Calculations on a 5-layer stack of WSe2 in AbA BcB CbC AcA CaC stacking (stacking sequence read from the bottom up, capital letters denote anions) with r2SCAN+rVV10 (remark: not checked against measurements) yield an interlayer binding energy (per interface) of 22.21 meV/Å², an electrostatic potential step (vacuum above minus below) of 0.6 mV and an out-of-plane 2D polarization (positive upward) of 0.005 pC/m. Calculations on the aqueous cleavage of the Hf-O bond of Hf(OH)3-OHf(OH)3 (a cluster model of HfO2) by F⁻ (no further explicit waters, etchant at 1 mol/L, a path on which the metal first binds the new group) with ωB97M-V/SMD//B3LYP-D4 (remark: this method missed its lab check; the metal has fewer neighbors than in many solids, so may react far more easily than its film; the metal may hold too few waters; with so few waters the separated reactants lie too high, so the etchant seems too reactive; ωB97M-V's barriers on metals are below measured ones; forms with a further bridge, which can be much lower, were left out) yield a gas-phase electronic part of the Gibbs energy barrier at 25 °C of 123.3 kJ/mol, a continuum solvation part of the Gibbs energy barrier at 25 °C of -4.8 kJ/mol, a zero-point part of the Gibbs energy barrier at 25 °C of -6.8 kJ/mol, a thermal enthalpy part of the Gibbs energy barrier at 25 °C of -3.3 kJ/mol and an entropic (-TΔS) part of the Gibbs energy barrier at 25 °C of 5.2 kJ/mol. Calculations on the gas-phase dissociative ionization e⁻ + AlH(nPr) → Al(nPr)⁺ + H + 2 e⁻ with CCSD(T)//ωB97X-D3(BJ) (remark: not checked against measurements) yield a thermochemical threshold energy at 0 K of 9.43 eV. Calculations on the reaction NH3(g) → NH2* + H* (dissociative adsorption) at the two atoms of one dimer (bare Si and bare Si) on clean Si(001)-(2×1) (2.36 nm² simulation cell) with transition-state theory on HSE06-D3(BJ)//r2SCAN+rVV10 (remark: r2SCAN+rVV10 missed its lab check on barriers) yield a log10 of the rate of crossing the barrier in s⁻¹ (from the gas at 1 Torr, per free site, 1000 °C) of 4.7, a log10 of the rate constant of crossing the barrier in s⁻¹ (from the adsorbed state, 400 °C) of 5.5, a log10 of the rate constant of crossing the barrier in s⁻¹ (from the adsorbed state, 600 °C) of 7.2, a log10 of the rate constant of crossing the barrier in s⁻¹ (from the adsorbed state, 800 °C) of 8.3 and a log10 of the rate constant of crossing the barrier in s⁻¹ (from the adsorbed state, 1000 °C) of 9.0.